compound	space group	method	result
manganese aluminum	Pmma	r²SCAN	3d orbital population per Mn atom (occupied states) 5.8; EF-referenced center of mass of the occupied Mn 3d partial DOS -2.68 eV; 3p orbital population per Al atom (occupied states) 2.5; EF-referenced center of mass of the occupied Al 3p partial DOS -3.85 eV
Bi₉Si₆O₂₆	P1	r²SCAN	minimum silicon–oxygen bond distance d_min 1.60 Å; minimum bismuth–oxygen bond distance d_min 2.12 Å